[G0W0@r2SCAN] NbI2Br2 in Cm, start: r²SCAN: minimum direct G0W0 band gap (r2SCAN starting point) = 1.48 eV, smallest vertical gap minus band gap by single-shot GW on r2SCAN orbitals = 0.00 eV
[r2SCAN] MnLuB2 in Pnma: average volume per atom = 11.5 Å^3/atom